crystal, symmetry, case, theory, remark, result
NiCoMo₄, R3̄m, P = 3 GPa, PBE, -, lattice constant a 4.349 Å; lattice constant c 16.82 Å; density 9.070 g/cm³; mean distance to the nearest neighbour 2.320 Å; shortest distance from Mo to its first shell of neighbours 2.294 Å; longest distance from Mo to its first shell of neighbours 2.709 Å
Mg3S2Se, Immm, -, PBEsol, doubtful, mean electron effective mass 0.32 m_e
PtTeSe, P3m1, -, LDA, -, density of states within about 0.2 eV of the Fermi level 0.342 states/eV per atom; mean Fermi velocity 5.466 10⁵ m/s
Ca3Mn2CrO8, P21, -, PBE+U, -, net magnetic moment 0.7 μB/atom